Simulation summary

amorphous form of InGaZnO<sub>4</sub>, O atom (neighbours Ga at 1.92 Å (which has 5 O), Zn at 1.92 Å (3 O), Zn at 1.97 Å (4 O); 3.32 Å from the defect) at an O vacancy (charge 0; the missing O was bonded to 1 In, 1 Ga and 2 Zn; nearest metals Ga at 1.8 Å, In at 2.3 Å, Zn at 2.5 Å, Zn at 2.5 Å and Zn at 3.2 Å) / r2SCAN with half a core hole (remark: such values missed their lab check; a learned potential made the glass) / change in oxygen K-edge X-ray absorption onset energy from that of the same atom without the defect -0.14 eV / O K-edge absorption centroid shift relative to the same atom without the defect -0.22 eV
CH3OH adsorbed on Mo(110) precovered with 2.3 (Cp) per nm², 1.75 nm² cell / optB88-vdW//rev-vdW-DF2 (remark: the same calculation in rev-vdW-DF2 missed its lab check on clean surfaces) / E<sub>ad</sub> (negative = bound) -0.81 eV
beta-silicon nitride, oxygen-silicon pair (O<sub>i</sub>–Si<sub>N</sub>), charge -3, on the N site with 3 Si at 1.73 to 1.74 Å, atom: Si with 4 Si at 2.22 to 2.48 Å, 1 O at 2.70 Å and 3 N at 2.78 to 2.88 Å, part of the defect / r2SCAN ΔSCF (remark: such values missed their lab check; the frozen core may make Si's shifts 10 to 20% too large) / binding-energy shift of the Si 2p photoemission peak from its position in the defect-free material -6.62 eV / initial-state contribution to the Si 2p core-level shift relative to the perfect crystal -5.68 eV / ΔE<sub>B</sub>(Si 2p) due to final-state effects (vs. the pristine host) -0.94 eV
AlN(10-10) with one NH<sub>2</sub> on each surface Al atom and one H on each surface N atom, C atom (in C4H10Al; bonded to 3 H and C; one of 2 alike) of the adsorbed product of the step N-H* + AlEt3 → N-AlEt2* + C2H6, coverage 1.08 per nm² / r2SCAN ΔSCF on r2SCAN+rVV10 geometries (remark: not checked against measurements; the product may have lower forms) / C 1s core-level shift with respect to C bound to 3 H and one C in gas-phase triethylaluminum -1.40 eV / initial-state part of the C 1s shift (relative to C bonded to 3 H and C in gaseous AlEt3) -0.30 eV / final-state (screening) part of the C 1s shift (relative to C bonded to 3 H and C in gaseous AlEt3) -1.10 eV
intermediate of the gas-phase ligand exchange Ni(tmeda)Cl2 + BH3 → NiH(tmeda)Cl + BH2Cl, triplet, with both the old and the new bonds; tmeda: tetramethylethylenediamine / ωB97X-V / d(Ni–B) of the additional bond between the reactants 2.49 angstrom / Mayer bond order (MBO) of the additional Ni–B bond linking the reactants 0.21 / Hirshfeld group charge Q of the atoms originating from the first reactant 0.28 e / excess of spin-up over spin-down electrons on the first reactant's atoms 1.92
gaseous AlH(NEtMe2), name: (ethyldimethylamine)hydridoaluminium / ωB97M-V without VV10//ωB97X-D3(BJ) (remark: not checked against measurements) / mean static electronic polarisability 16.6 Å^3
OH-terminated amorphous SiO<sub>2</sub> (4.1 OH nm⁻²), band of the antisymmetric Si-O stretch of O bonded to two Si (one mode per cell) at the reacting site after the step O-H* + SiMe3(OEt) → O-SiMe3* + EtOH, 1.5 nm² cell / GGA-PBEsol (remark: not checked against measurements; one small patch, and a learned potential made the glass; the product may have lower forms; rough, from few k-points) / in-plane infrared intensity I<sub>x</sub> + I<sub>y</sub> per cell 350 km/mol
Al3Hf [I4/mmm], interstitial Hf, having pushed one Al off its site, D022 structure / r²SCAN / relaxation volume in a 256-site supercell 25.3 Å^3 / shortest defect–Hf distance 2.88 angstrom
Sc substituting for Al at the Σ3 (112)[1-10] symmetric tilt grain boundary in L12 Al3Sc, 0.61 solute atoms per nm² / GGA-PBEsol (remark: not checked against measurements) / E<sub>seg</sub> at the most stable site vs. the same site type in bulk Al<sub>3</sub>Sc (negative if bound) -1.70 eV
reaction Ru(chd)(CO)3* → Ru(chd)(CO)2* + CO* on Ru(0001) precovered with 7.5 NH per nm², 1.59 nm² cell, chd: 1,3-cyclohexadiene / rev-vdW-DF2 / breaking Ru-C bond distance at the TS 2.51 angstrom / abs(ν<sub>imag</sub>) at the TS, rigid slab 67 cm-1 / net adsorbate charge at the transition state from Bader analysis -1.37 e / ZPVE correction to the forward barrier height 0.00 eV
Cl substitution for Si at the (011) TB in MnP-type NiSi, one solute atom per 0.66 nm² / GGA-PBEsol (remark: not checked against measurements) / energy change on moving the solute from a substitutional site in bulk NiSi to the most stable segregation site -0.35 eV
gaseous WO(NH2)2, name: diamidooxotungsten / ωB97M-V//ωB97X-D3(BJ) / proportion of W 5d character in the extra electron's orbital in the optimised anion structure 57 % / proportion of W 6s character in the extra electron's orbital in the optimised anion structure 37 % / √⟨r²⟩ of the excess-electron orbital at the anion's equilibrium structure 1.9 angstrom
substrate-free HfO<sub>2</sub> film 6 cation layers thick, cut parallel to the (100) plane of the non-polar Pbcn crystal, indexed on a 4.9 × 5.7 × 5.2 Å cell, with 2 H2O taken up on each face per 30 Å² cell / one-shot HSE06 on r2SCAN+rVV10 orbitals and geometries (remark: not checked against measurements; sensitive to the arrangement of H; the k-mesh can miss a band edge) / ionisation potential averaged over the two faces 8.32 eV / E<sub>ea</sub> averaged over the two sides 1.55 eV / theoretical E<sub>g</sub> (counting any surface states) 6.77 eV
amorphous indium gallium zinc oxide with an atomic ratio of In:Ga:Zn = 3:1:1, In atom (neighbours O at 2.14, 2.16, 2.19, 2.22, 2.26 and 2.27 Å; nearest metal In at 3.04 Å; 3.77 Å from the defect) at an O vacancy holding one H (charge 0; as H on metal; the missing O was bonded to 3 In; nearest metals In at 2.0 Å, In at 2.1 Å, In at 2.1 Å, Ga at 3.5 Å and In at 3.8 Å) / r²SCAN (remark: a learned potential made the glass; it may ionize in a larger cell; this form is never the stable one in HSE06) / s-orbital spin population in the atom's PAW sphere 0.004 electrons / p-orbital spin population in the atom's PAW sphere 0.001 electrons / d spin density integrated over the atom's PAW sphere 0.001 electrons
elementary step *BF → *B + *F on Ir(111) / optB88-vdW//rev-vdW-DF2 (remark: not checked against measurements) / ΔE<sub>rxn</sub> (species adsorbed separately) 2.15 eV
ZrO<sub>2</sub>(-111) (monoclinic, hydroxylated, bridging OH at 4.5 nm⁻²), Cl atom (bonded to Zr of the surface; accepting 2 H bonds from O) of reacted SiMe3Cl (split into C3H9Si (on O) and Cl (on Zr)), coverage 0.75 per nm² / r2SCAN on r2SCAN+rVV10 geometries (remark: other products may be lower) / Bader atomic charge q(Cl) in the electronic ground state -0.75 e / Q<sub>Bader</sub> of Cl (final state, incl. core-hole charge) 0.02 e / increase in the adsorbate's Bader electron population with the core hole (an overestimate of the charge transfer) 0.19
gaseous PO2(OH), name: hydroxodioxophosphorus / r2SCAN-D4//ωB97X-D3(BJ) (remark: not checked against measurements) / vertical ionization energy 12.04 eV / adiabatic IE 11.68 eV / VEA 0.39 eV / adiabatic electron affinity (EA_a) 1.45 eV / vertical detachment energy of the anion 2.64 eV
the aqueous cleavage of the In-As bond of In(OH)2(H2O)-AsH2 (a cluster model of InAs) by HF2⁻, 3 further explicit waters, etchant at 1 mol/L, a path on which the metal first binds the new group / PBE0-D3(BJ)/SMD//B3LYP-D4 (remark: this method missed its lab check; includes the metal's uptake of water; the metal may hold too few waters) / Gibbs energy change ΔG for forming the prereaction complex from the separated reactants at 25 °C -19.1 kJ mol⁻¹ / ΔG<sub>TS1</sub> relative to the sum of the isolated reactants (In–F bond making, T = 25 °C) 5.6 kJ mol⁻¹ / G(first intermediate) − G(separated reactants) at 25 °C (intermediate with the bond intact and a new non-water group on the metal) -20.7 kJ mol⁻¹ / G<sub>rel</sub> of the 2nd TS (H transfer, 25 °C, reference: reactants at infinite separation) 61.1 kJ mol⁻¹ / free energy of intermediate 2, with the bond unbroken and a new non-aqua ligand on the metal centre, relative to the isolated reactants at 25 °C 35.9 kJ mol⁻¹ / Gibbs free energy of TS3 (In-F bond formation) relative to the separated reactants at 25 °C 61.4 kJ mol⁻¹
the reaction SiH3* → SiH2* + H* on Si-terminated tetragonal MoSi2(112) / r2SCAN+rVV10//rev-vdW-DF2 (remark: not checked against measurements) / ΔE<sub>rxn</sub> (species adsorbed separately) -0.47 eV
Ni substitution for Al at the (101)[010] symmetric tilt GB in CuAl<sub>2</sub> (θ phase), substituting on the most compressed Al site, one solute atom per 0.92 nm² / r²SCAN (remark: not checked against measurements; a lower structure of the clean boundary exists) / segregation energy E<sub>seg</sub> (zero: solute substituting in bulk CuAl<sub>2</sub>, negative: bound) -0.85 eV
product complex of the gas-phase ligand exchange TiCpCl3 + Al(CH3)3 → Ti(CH3)CpCl2 + Al(CH3)2Cl, singlet / ωB97M-V//ωB97X-D3(BJ) (remark: not checked against measurements) / enthalpy change from the free reactants at 298 K -80.0 kJ mol⁻¹
CuClBr → CuBr + Cl (gas phase) / PBE0-D3(BJ)//ωB97X-D3(BJ) (remark: not checked against measurements; the double hybrid and the other functionals disagree) / BDE at 0 K 2.75 eV
stepwise complex formation reaction [YF(H<sub>2</sub>O)<sub>7</sub>]²⁺ + F⁻ ⇌ [YF<sub>2</sub>(H<sub>2</sub>O)<sub>6</sub>]⁺ + H<sub>2</sub>O in aqueous medium / ωB97M-V/SMD//B3LYP-D4 with 12 explicit outer waters (remark: this method missed its lab check; the method's mean absolute error on like measurements is 1.8 log units) / binding constant expressed as log10 K at 25 °C 2.9 / standard free energy of reaction (ΔG°_r, 25 °C) -16.6 kJ mol⁻¹
coherent rutile TiO<sub>2</sub>/ZrO<sub>2</sub> multilayer with periodic (001) stacking, 2 and 1 cation planes in turn, stress-free, space group C2/c / GGA-PBEsol (remark: not checked against measurements; the rutile cell can't hold a distortion that may lower it) / lowest Γ-point optical phonon frequency (36-atom cell, no LO-TO splitting) 34 cm-1 / max. optical phonon freq. at Γ (36-atom cell, no NAC) 788 cm-1
neutral O atom interacting with a neutral Hf atom in vacuum, lowest electronic state found, spin-unrestricted / scalar-relativistic r2SCAN / net unpaired electron count at an internuclear distance of 0.2 Å 0.00 / net unpaired electron count at an internuclear distance of 0.25 Å 0.00 / net unpaired electron count at an internuclear distance of 0.3 Å 0.00 / net unpaired electron count at an internuclear distance of 0.35 Å 0.00 / net unpaired electron count at an internuclear distance of 0.4 Å 2 / net unpaired electron count at an internuclear distance of 0.45 Å 2
gaseous SeO2Br, name: bromodioxoselenium / PBE0-D3(BJ)//ωB97X-D3(BJ) (remark: not checked against measurements) / vertical ionization energy 10.96 eV / adiabatic ionization potential with rearrangement of the cation 9.22 eV / VEA 3.84 eV / adiabatic electron affinity (EA_a) 4.34 eV / vertical detachment energy of the anion 4.58 eV
α-phase Al<sub>2</sub>O<sub>3</sub>(0001) surface after hydroxylation, with an areal density of bridging OH of 15.3 nm⁻², reaction O-H* + O-GaEt2* → (O)2GaEt* + C2H6 (later ligand exchange; following O-H* + GaEt3 → O-GaEt2* + C2H6; the grafted Ga is bonded to one O and one OH of the surface), 1.37 nm² cell / r2SCAN+rVV10 / d(H–C) at the TS (bond formed) 1.49 angstrom / d(Ga–O) at the TS (bond formed) 1.88 angstrom / TS bond length of the O–H bond that is cleaved 1.15 angstrom / TS bond length of the Ga–C bond that is cleaved 2.20 angstrom / lower bound on the imaginary frequency of the transition state 675 cm-1
Cl-Si(110) surface, reaction AsH3(g) + Cl* → AsH2* + HCl(g) (exchange with a surface group; the two bonds swap partners) at a surface Si atom, 1.25 nm² cell / transition-state theory on HSE06-D3(BJ)//r2SCAN+rVV10 (remark: not checked against measurements; includes the strain of a crowded layer) / log10 of the number of barrier crossings per second per free site from the gas at 1 Torr and 400 °C -20.8 / log10 of the number of barrier crossings per second per free site from the gas at 1 Torr and 600 °C -15.6 / log10 of the number of barrier crossings per second per free site from the gas at 1 Torr and 800 °C -12.3 / log10 of the number of barrier crossings per second per free site from the gas at 1 Torr and 1000 °C -10.0 / lg(k/s⁻¹) for passage over the barrier from the adsorbed state at 400 °C -13.1
amorphous Ga2O3, Ga atom (bonded to 5 O; 3.22 Å from the defect) at an O vacancy (charge +2; the missing O was bonded to 3 Ga; nearest metals Ga at 2.6 Å, Ga at 2.8 Å, Ga at 2.8 Å, Ga at 3.0 Å and Ga at 3.2 Å) / r²SCAN (remark: not checked against measurements; a learned potential made the glass; without the cell's charged background, about 0.2 eV higher per unit of positive charge; with the core hole its sign may differ) / initial-state Ga 1s core-level shift (CLS) from the mean Ga binding energy in the defect-free film 0.58 eV / defect-induced initial-state shift in the Ga 1s binding energy of the same atom 0.40 eV
gallium- and lanthanum-codoped wurtzite AlN, with 8.33% and 8.33% of cation sites occupied, respectively, stress-free, one quasi-random Al40Ga4La4N48 cell, single domain / r2SCAN+rVV10 (remark: not checked against measurements) / piezoelectric coefficient e<sub>33</sub> 1.50 C/m² / piezoelectric coefficient e<sub>31</sub> -0.54 C/m² / piezoelectric coefficient e<sub>15</sub> -0.49 C/m² / effective e<sub>31</sub> of a clamped film -1.03 C/m²
TiF<sub>4</sub> on NH-terminated TiN(111), with 1 ML NH in the next-layer N sites, coverage 1.08 per nm², intact / rev-vdW-DF2 (remark: an idealized termination) / shortest Ti-N bond length between adsorbate and surface 1.99 angstrom
N on O's site in amorphous In-Ga-Zn oxide (In:Ga:Zn = 3:1:2), at an O site originally bonded to Ga at 1.95 Å, In at 2.08 Å, In at 2.19 Å, In at 2.27 Å, Fermi level at the conduction band minimum, against ½N2 and ½O2 / DD-PBE0 (remark: a learned potential made the glass; not checked against measurements, and a related check on crystals missed; one site in one model) / charged-state formation energy (q = +1) 5.03 eV / charged-state formation energy (q = -1) 3.23 eV